Simulation summary

corundum (Al2O3), Cr atom occupying an Al lattice site, charge -1, 4 unpaired electrons
functional: DFT-PBEsol
d(Cr–O) for the 2 closest O atoms: 1.96 Å
interatomic distance r(Cr–O) to the 3rd closest O atom: 2.06 Å
interatomic distance r(Cr–O) to the 4th closest O atom: 2.08 Å
interatomic distance r(Cr–O) to the 5th closest O atom: 2.09 Å
interatomic distance r(Cr–O) to the 6th closest O atom: 2.24 Å